Computed values

Compound; Symmetry; System; observed; Theory; Result
Li2TaNbO6; R-3; -; -; MACE-MPA-0+D3(BJ) (machine-learned potential); "shear modulus (Hill average) 96.51 GPa; Young's modulus (Hill average) 237.5 GPa; elastic constant C11 275.2 GPa; elastic constant C12 61.58 GPa; elastic constant C13 98.94 GPa; elastic constant C33 253.2 GPa"
GeSi4C5; R3m; -; -; PET-MAD-S 1.6 (machine-learned potential); "shear modulus (Hill average) 171.3 GPa; Young's modulus (Hill average) 400.8 GPa; elastic constant C11 467.3 GPa; elastic constant C12 93.21 GPa; elastic constant C13 49.99 GPa; elastic constant C33 501.3 GPa"
Ga2AlSb3; Imm2; -; -; DFT (PBEsol); "shear modulus (Hill average) 30.83 GPa; Young's modulus (Hill average) 77.42 GPa"
rocksalt BaS; -; -; -; r2SCAN meta-GGA; "shear modulus (Hill average) 26.33 GPa; Young's modulus (Hill average) 65.94 GPa; elastic constant C11 99.53 GPa; elastic constant C12 16.74 GPa; elastic constant C44 19.29 GPa"
Hf3P2S3; P-62m; -; -; MACE-MPA-0 (machine-learned potential); "shear modulus (Hill average) 26.38 GPa; Young's modulus (Hill average) 72.84 GPa; elastic constant C11 205.8 GPa; elastic constant C12 92.72 GPa; elastic constant C13 37.16 GPa; elastic constant C33 181.6 GPa"
elpasolite Cs2NaYF6; Fm-3m; -; -; PET-OMat-S (machine-learned potential); "shear modulus (Hill average) 16.53 GPa; Young's modulus (Hill average) 42.12 GPa; elastic constant C11 49.12 GPa; elastic constant C12 21.97 GPa; elastic constant C44 18.86 GPa; Poisson's ratio (Hill average) 0.274"
Bi4PO4I; C2/m; -; -; SevenNet-0 (machine-learned potential); "shear modulus (Hill average) 28.84 GPa; Young's modulus (Hill average) 72.90 GPa; Poisson's ratio (Hill average) 0.264; longitudinal speed of sound in a polycrystal 3.182 km/s; transverse speed of sound in a polycrystal 1.802 km/s; elastic Debye temperature 220.6 K"
Ru2Co5Ge2Si2; P3m1; -; -; MACE-MPA-0 (machine-learned potential); "shear modulus (Hill average) 51.80 GPa; Young's modulus (Hill average) 142.2 GPa; elastic constant C11 297.6 GPa; elastic constant C12 185.5 GPa; elastic constant C13 126.8 GPa; elastic constant C33 232.8 GPa"
zincblende BiGa; -; -; -; PET-OMAD-S (machine-learned potential); "shear modulus (Hill average) 15.12 GPa; Young's modulus (Hill average) 40.17 GPa; elastic constant C11 50.71 GPa; elastic constant C12 33.31 GPa; elastic constant C44 21.88 GPa; Poisson's ratio (Hill average) 0.329"
ordered Hf0.5Ti0.5VN2; P2/m, no. 10; -; -; MACE-MPA-0 (machine-learned potential); "shear modulus (Hill average) 113.8 GPa; Young's modulus (Hill average) 295.4 GPa; Poisson's ratio (Hill average) 0.298; longitudinal speed of sound in a polycrystal 6.912 km/s; transverse speed of sound in a polycrystal 3.710 km/s; elastic Debye temperature 579.4 K"
Sn6O; P-31c, no. 163; -; -; GFN1-xTB (tight binding); "shear modulus (Hill average) 64.10 GPa; Young's modulus (Hill average) 172.6 GPa; elastic constant C11 285.0 GPa; elastic constant C12 147.8 GPa; elastic constant C13 128.5 GPa; elastic constant C33 301.2 GPa"
BaK2GeO4; I-4, no. 82; -; -; SevenNet-0 (machine-learned potential); "shear modulus (Hill average) 10.83 GPa; Young's modulus (Hill average) 29.84 GPa; Poisson's ratio (Hill average) 0.378; longitudinal speed of sound in a polycrystal 3.980 km/s; transverse speed of sound in a polycrystal 1.763 km/s; elastic Debye temperature 214.8 K"
ZnCdMgSe3; P3m1, no. 156; -; -; MACE-MPA-0 (machine-learned potential); "shear modulus (Hill average) 26.83 GPa; Young's modulus (Hill average) 70.58 GPa; elastic constant C11 96.85 GPa; elastic constant C12 52.11 GPa; elastic constant C13 41.72 GPa; elastic constant C33 108.3 GPa"
Al4PbMgO8; F-43m, no. 216; same cell size and shape as MgCdAl4O8; -; DFT (PBEsol); "shear modulus (Hill average) 41.62 GPa; Young's modulus (Hill average) 117.5 GPa; elastic constant C11 276.6 GPa; elastic constant C12 192.1 GPa; elastic constant C44 41.22 GPa"
Al2NiCo; Imm2, no. 44; -; -; MACE-MPA-0 (machine-learned potential); "shear modulus (Hill average) 86.54 GPa; Young's modulus (Hill average) 223.3 GPa; Poisson's ratio (Hill average) 0.290; longitudinal speed of sound in a polycrystal 6.971 km/s; transverse speed of sound in a polycrystal 3.788 km/s; elastic Debye temperature 552.5 K"
cubic perovskite YAlO3; Pm-3m; -; -; MACE-MPA-0 (machine-learned potential); "shear modulus (Hill average) 128.1 GPa; Young's modulus (Hill average) 314.0 GPa; elastic constant C11 346.2 GPa; elastic constant C12 113.6 GPa; elastic constant C44 136.5 GPa"
Fe2BiScO6; R3, no. 146; -; -; CHGNet 0.3.0 (machine-learned potential); "shear modulus (Hill average) 39.95 GPa; Young's modulus (Hill average) 106.4 GPa; elastic constant C11 182.0 GPa; elastic constant C12 106.4 GPa; elastic constant C13 67.64 GPa; elastic constant C33 130.3 GPa"
VAlO3; R3c, no. 161; -; -; PET-OMat-S (machine-learned potential); "shear modulus (Hill average) 90.52 GPa; Young's modulus (Hill average) 237.4 GPa; elastic constant C11 360.3 GPa; elastic constant C12 176.3 GPa; elastic constant C13 125.5 GPa; elastic constant C33 322.1 GPa"
CoIr; Pm, no. 6; -; -; PET-OMat-S (machine-learned potential); "shear modulus (Hill average) 138.7 GPa; Young's modulus (Hill average) 341.0 GPa; Poisson's ratio (Hill average) 0.229; longitudinal speed of sound in a polycrystal 4.946 km/s; transverse speed of sound in a polycrystal 2.931 km/s; elastic Debye temperature 411.9 K"
NbHf3C4; R-3m, no. 166; -; -; MACE-MPA-0 (machine-learned potential); "shear modulus (Hill average) 198.0 GPa; Young's modulus (Hill average) 484.6 GPa; elastic constant C11 547.1 GPa; elastic constant C12 155.6 GPa; elastic constant C13 168.7 GPa; elastic constant C33 550.0 GPa"
ordered AlP0.5As0.5; P3m1, no. 156; -; -; GFN1-xTB (tight binding); "shear modulus (Hill average) 32.97 GPa; Young's modulus (Hill average) 85.23 GPa; elastic constant C11 116.8 GPa; elastic constant C12 51.84 GPa; elastic constant C13 35.55 GPa; elastic constant C33 137.3 GPa"
CuAlO2; P3m1; -; -; MACE-MPA-0 (machine-learned potential); "shear modulus (Hill average) 35.55 GPa; Young's modulus (Hill average) 94.37 GPa; elastic constant C11 191.6 GPa; elastic constant C12 94.40 GPa; elastic constant C13 52.98 GPa; elastic constant C33 99.63 GPa"
Ag2Na; Fd-3m, no. 227; -; -; MACE-MPA-0 (machine-learned potential); "shear modulus (Hill average) 19.99 GPa; Young's modulus (Hill average) 51.39 GPa; elastic constant C11 59.01 GPa; elastic constant C12 30.42 GPa; elastic constant C44 25.02 GPa; Poisson's ratio (Hill average) 0.286"
Co6Fe3GeSi2; P-3m1, no. 164; -; -; MACE-MPA-0 (machine-learned potential); "shear modulus (Hill average) 77.86 GPa; Young's modulus (Hill average) 209.7 GPa; elastic constant C11 383.3 GPa; elastic constant C12 169.0 GPa; elastic constant C13 132.0 GPa; elastic constant C33 423.5 GPa"
GaIn4NSb4; Cm, no. 8; -; -; MACE-MPA-0 (machine-learned potential); "shear modulus (Hill average) 18.80 GPa; Young's modulus (Hill average) 49.79 GPa; Poisson's ratio (Hill average) 0.325; longitudinal speed of sound in a polycrystal 3.537 km/s; transverse speed of sound in a polycrystal 1.803 km/s; elastic Debye temperature 194.5 K"
Al2NP; R3m, no. 160; -; -; PET-OMAD-S (machine-learned potential); "shear modulus (Hill average) 57.79 GPa; Young's modulus (Hill average) 148.4 GPa; elastic constant C11 186.6 GPa; elastic constant C12 68.30 GPa; elastic constant C13 65.77 GPa; elastic constant C33 270.1 GPa"
Ge; I4/mmm, no. 139; -; Ge (Fd-3m): shear modulus 54.6 GPa, Young's modulus 141 GPa (orientation average); PET-OMAD-S (machine-learned potential); "shear modulus (Hill average) 28.49 GPa; Young's modulus (Hill average) 73.32 GPa; elastic constant C11 87.16 GPa; elastic constant C12 43.96 GPa; elastic constant C13 35.46 GPa; elastic constant C33 113.8 GPa"
NbZrBa2O6; Fm-3m, no. 225; -; -; SevenNet-l3i5 (machine-learned potential); "shear modulus (Hill average) 72.61 GPa; Young's modulus (Hill average) 188.4 GPa; elastic constant C11 282.9 GPa; elastic constant C12 91.38 GPa; elastic constant C44 60.26 GPa; Poisson's ratio (Hill average) 0.298"
CuIr3Ni2; P3m1; -; -; PET-OMat-S (machine-learned potential); "shear modulus (Hill average) 102.1 GPa; Young's modulus (Hill average) 268.7 GPa; elastic constant C11 432.0 GPa; elastic constant C12 175.1 GPa; elastic constant C13 153.0 GPa; elastic constant C33 370.4 GPa"
Ni3Ag2; R-3m, no. 166; -; -; EAM (force field); "shear modulus (Hill average) 37.59 GPa; Young's modulus (Hill average) 101.9 GPa; elastic constant C11 170.2 GPa; elastic constant C12 87.81 GPa; elastic constant C13 83.19 GPa; elastic constant C33 213.5 GPa"
ZnHg2N2; I4/mmm, no. 139; -; -; PET-MAD-S 1.6 (machine-learned potential); "shear modulus (Hill average) 21.99 GPa; Young's modulus (Hill average) 61.04 GPa; elastic constant C11 160.8 GPa; elastic constant C12 82.52 GPa; elastic constant C13 52.54 GPa; elastic constant C33 132.5 GPa"
SnRbCsI6; F-43m, no. 216; -; -; PET-OMat-S (machine-learned potential); "shear modulus (Hill average) 3.95 GPa; Young's modulus (Hill average) 10.41 GPa; elastic constant C11 12.82 GPa; elastic constant C12 7.97 GPa; elastic constant C44 5.47 GPa; Poisson's ratio (Hill average) 0.319"